DFT results

Q: What does GGA-PBEsol give for Hg3Mg3S2Se4 (Cm, #8)?
A: The hole mass (harmonic mean over directions) is 0.177 m_e and the energy of mixing from HgMgS2 and HgMgSe2 in the P3m1 structure is 1.596 meV/atom.

Task: estimate the r²SCAN result for a sheet of GaB3N3As (Cm) (1 layer).
Answer: hole mass (harmonic mean over directions) 0.246 m_e

Q: What does LDA give for Cl6CsRbSn (F-43m, #216) (remark: doubtful)?
A: The hole mass (harmonic mean over directions) is 1.516 m_e.

Task: estimate the r²SCAN result for CdZn3SeSTe2 (Cm).
Answer: hole mass (harmonic mean over directions) 0.267 m_e

Task: estimate the PBEsol+D3 result for a free-standing 2D crystal of Bi2Sb4Te9 (C2/m, #12) (1L).
Answer: hole mass (harmonic mean over directions) 0.802 m_e

Task: estimate the GGA-PBEsol result for ordered AlP0.5As0.5 (Cm, #8).
Answer: hole mass (harmonic mean over directions) 0.291 m_e

Task: estimate the optB86b-vdW result for Ge2O6Sn (C2, #5).
Answer: hole mass (harmonic mean over directions) 2.205 m_e

Q: What does rev-vdW-DF2 give for ordered Sn0.5Ge0.5S (Pmc2_1, #26)?
A: The hole mass (harmonic mean over directions) is 0.791 m_e.

Q: What does r²SCAN give for sodium yttrium sulfide (NaYS2) (R-3m, #166)?
A: The hole mass (harmonic mean over directions) is 0.598 m_e.

Task: estimate the GGA-PBEsol result for AlCInTe (R3m, #160).
Answer: hole mass (harmonic mean over directions) 0.181 m_e, shear modulus (Hill average) 29.17 GPa, Young's modulus (Hill average) 75.48 GPa, elastic constant C11 139.6 GPa and elastic constant C12 45.89 GPa

Task: estimate the GGA-PBEsol result for ordered ScAl0.5Ga0.5O3 (R3, #146) (remark: doubtful).
Answer: hole mass (harmonic mean over directions) 1.074 m_e

Task: estimate the r²SCAN result for MgO2S3Zn4 (Imm2, #44).
Answer: hole mass (harmonic mean over directions) 0.545 m_e, highest zone-centre vibration of the computed cell 539.0 cm⁻¹ and energy of mixing from MgZn4O5 and MgZn4S5 in the Imm2 structure 67.85 meV/atom

Task: estimate the r²SCAN result for a free-standing 2D crystal of orthorhombic germanium(II) sulfide (N = 2 layers) (remark: doubtful).
Answer: hole mass (harmonic mean over directions) 1.320 m_e

Q: What does r2SCAN+D3(BJ)-ATM give for Cd2MgO6Zn3 (P31m, #157)?
A: The hole mass (harmonic mean over directions) is 0.602 m_e, the shear modulus (Hill average) is 31.20 GPa, the Young's modulus (Hill average) is 86.66 GPa, the highest zone-centre vibration of the computed cell is 591.5 cm⁻¹, the energy of mixing from CdZnO2 and MgZnO2 in the P3m1 structure is -7.997 meV/atom and the Poisson's ratio (Hill average) is 0.389.

Q: What does LDA+U give for CrMoO12W2 (Amm2, #38) (remark: doubtful: the gap is so narrow that the bands may be inverted)?
A: The hole mass (harmonic mean over directions) is 0.698 m_e.

Task: estimate the GGA-PBEsol result for GeHfN8Si2Sn2 (Pm, #6) (remark: doubtful).
Answer: hole mass (harmonic mean over directions) 1.636 m_e

Task: estimate the GGA-PBEsol result for GaIn2N7Sc2Y2 (Imm2, #44).
Answer: hole mass (harmonic mean over directions) 0.478 m_e and highest zone-centre vibration of the computed cell 619.4 cm⁻¹

Task: estimate the GGA-PBEsol result for CaCdS2O8 (Amm2) (remark: doubtful).
Answer: hole mass (harmonic mean over directions) 3.377 m_e

Q: What does PBEsol+U give for CoF4Na (Cmmm, #65) (remark: doubtful)?
A: The hole mass (harmonic mean over directions) is 4.934 m_e.

Q: What does rev-vdW-DF2 give for a sheet of ZrNCl (R-3m) (1 layer)?
A: The hole mass (harmonic mean over directions) is 2.992 m_e.

Task: estimate the PBE+D3(BJ) result for ordered SnSe1.25S0.75 (Cm, #8).
Answer: hole mass (harmonic mean over directions) 0.769 m_e

Task: estimate the r²SCAN result for ordered K0.5Na0.5SbO3 (R3, #146) (remark: doubtful).
Answer: hole mass (harmonic mean over directions) 4.253 m_e

Task: estimate the GGA-PBE result for ZrSn3Si4S2O14 (Pm).
Answer: hole mass (harmonic mean over directions) 1.255 m_e and energy of mixing from Zr2Si2SO7 and Sn2Si2SO7 in the Cm structure -14.91 meV/atom

Task: estimate the GFN1-xTB (tight binding) result for body-centered tetragonal carbon.
Answer: hole mass (harmonic mean over directions) 0.633 m_e and highest zone-centre vibration of the computed cell 1353 cm⁻¹
As measured, C (diamond, Fd-3m) has a hole mass of 1.1 m_e (300 K).